First-principles data

When the step along [010] on the (100) surface of Ni (Fm-3m) (unreconstructed, one layer high, from the vicinal (501) surface with terraces 8.7 Å wide, for the Ni atom with 9 neighbours within 2.94 Å) is calculated with PBEsol, the outward relaxation perpendicular to the vicinal surface relative to the bulk-terminated position is 0.02 angstrom, the mean signed deviation of bond lengths from their bulk values is -0.5 %, the occupied d-band center relative to the Fermi level is -1.81 eV and the local magnetic moment is 0.71 μ_B.
We ran r2SCAN on IrSi (100) (Pnma, no. 62) (MnP-type structure (b < a < c), 16.6 Å slab relaxed in a 1×1 cell, cleaved between atomic planes 0.76 Å apart, Si-terminated on both sides, Si atom 1.79 Å below the outermost atom) and found that its atomic displacement along the outward surface normal from the bulk-truncated position is 0.00 angstrom, its displacement parallel to the surface from the ideal bulk site is 0.00 angstrom, its q$_{Bader}$ is 1.46 e and its minimum Si-Ir distance is 2.345 angstrom.
When Ir (210) (Fm$\bar{3}$m, no. 225) (slab t = 15.5 Å, (1×1) relaxed, layer spacing at cut d = 0.86 Å, Ir site 0.74 Å below top atom) is calculated with r2SCAN, the atomic displacement along the outward surface normal from the bulk-truncated position is -0.05 angstrom, the displacement parallel to the surface from the ideal bulk site is 0.01 angstrom, the q$_{Bader}$ is -0.04 e and the minimum Ir-Ir distance is 2.678 angstrom.
When the (01-12) surface of Y (P63/mmc) (17.0 Å slab, relaxed in the 1×1 cell, cut between atomic planes 1.42 Å apart, for the Y atom 0.55 Å below the outermost atom) is calculated with r2SCAN (remark: a lower, probably false magnetic state was set aside), the atomic displacement along the outward surface normal from the bulk-truncated position is -0.02 angstrom, the displacement parallel to the surface from the ideal bulk site is 0.01 angstrom and the minimum Y-Y distance is 3.492 angstrom.
We ran PBEsol on the alternating A- and B-type close-packed steps on the (0001) surface of Ti (P6$_3$/mmc, no. 194) (one-layer steps of two kinds in turn on the unreconstructed vicinal (01$\bar{1}$4), 5.0 Å terraces, for the Ti atom having 9 neighbours within 3.41 Å) and found that its outward relaxation perpendicular to the vicinal surface relative to the bulk-terminated position is 0.04 angstrom, its mean signed deviation of bond lengths from their bulk values is -0.8 % and its occupied d-band center relative to the Fermi level is -1.08 eV.
We ran r2SCAN on the (111) surface of NiGa (Pm-3m) (16.6 Å slab, relaxed in the 1×1 cell, cut between atomic planes 0.83 Å apart, with Ga outermost on one side and Ni on the other, on the side cut with Ni outermost, for the Ga atom 2.26 Å below the outermost atom) and found that its atomic displacement along the outward surface normal from the bulk-truncated position is -0.07 angstrom, its displacement parallel to the surface from the ideal bulk site is 0.00 angstrom, its q$_{Bader}$ is 0.36 e and its minimum Ga-Ni distance is 2.262 angstrom.